DFT results

DFT (r2SCAN) run on iridium oxide (IrO2) (P42/mnm, No. 136) finished: electrons per atom (filled shells, Ir 5d) = 6.7, band centre from the Fermi level (filled shells, Ir 5d) = -3.81 eV, electrons per atom (filled shells, O 2p) = 4.8, band centre from the Fermi level (filled shells, O 2p) = -5.66 eV
DFT (r2SCAN) run on Sn4RhS8 (R-3m, No. 166) (remark: metallic, and in good metals electrons carry most of the heat) finished: bulk over shear modulus = 1.59, longitudinal sound speed = 4.66 km/s, transverse sound speed = 2.72 km/s, mean sound speed = 3.02 km/s, Debye temperature = 320 K, minimum lattice thermal conductivity = 0.71 W/(m K)
r2SCAN+U+rVV10 run on MoCl3 (P-31c) finished: mean Bader basin volume (Mo) = 13.9 Å³, mean Bader basin volume (Cl) = 27.7 Å³
DFT (r2SCAN) run on PdCa3Ge3 (Cmcm, No. 63) finished: electrons per atom (filled shells, Pd 4d) = 9.4, band centre from the Fermi level (filled shells, Pd 4d) = -3.16 eV, electrons per atom (filled shells, Ge 4s) = 1.6, band centre from the Fermi level (filled shells, Ge 4s) = -8.35 eV, electrons per atom (filled shells, Ge 4p) = 3.6, band centre from the Fermi level (filled shells, Ge 4p) = -2.26 eV